DFT results

formula; space group; theory; average electronic part of the relative permittivity; n_avg (long-wavelength limit, mean over directions)
CsLaCdTe3; Cmcm; DFT (PBEsol); 6.606; 2.570
Cu₂ScAlCl₈; C2; PBEsol+D3(BJ)-ATM; 3.715; 1.927